Crystal; Space group; Case; Functional; Result
Cr5B3; I4/mcm; +0.75% biaxial strain in the (001) plane; GGA-PBEsol; "density of states within about 0.4 eV of the Fermi level 0.805 states/eV per atom; energy relative to the unstrained cell 1.924 meV/atom; mean in-plane stress, positive in tension 4.617 GPa"
Co₂Ir; P3̄m1; +0.8% biaxial strain parallel to (0001); r2SCAN+rVV10; net magnetic moment 0.00 μB per atom
LiMoOP; Pmma; +2.4% biaxial strain parallel to (100); r2SCAN meta-GGA; volume 14.8 Å³ per atom
CS₁₄; R3̄m; pressure: 4 GPa; rVV10; calculated smallest direct gap 2.143 eV